Calculated properties

HSE run on WTa3C3 (space group R3m), neutral interstitial W, 28-atom cell finished: density of states within about 0.4 eV of the Fermi level = 0.308 states/eV per atom
r2SCAN+D3(BJ) run on In2ZnS4 (space group R3m), two-dimensional (2D) nanosheet, 1 layer finished: cleavage energy = 0.56 J/m2
HSE run on RbYIn2I6 (space group R3), neutral I vacancy (2-fold site), 30-atom cell finished: theoretical widest gap near the Fermi level = 1.836 eV, theoretical gap between filled and empty levels = 0.928 eV, net spin moment of the cell = 1 μB, largest spin moment on one atom = 0.130 μB
PET-OMAD-S (machine-learned potential) run on CuTa8N9 (space group R3m), far pair finished: interaction energy of the pair (negative for attraction) = -0.085 eV
HISS run on SrCu3 (space group P63/mmc), (10-10) surface, 10.8 Å film (remark: doubtful) finished: density of states within about 0.2 eV of the Fermi level = 0.334 states/eV per atom
rVV10 run on Al4Cu2CoPt (space group I4/mmm) finished: theoretical band gap = 0.00 eV
r²SCAN run on In2BiSe4 (space group Imma), Pb substituting for In (6-fold site), 1 in 8 finished: substitution energy = -0.25 eV
LDA run on 1T-SnSe2 (space group P-3m1), V substituting for Sn, 25% V finished: net spin moment of the cell = 0.983 μB, largest spin moment on one atom = 0.944 μB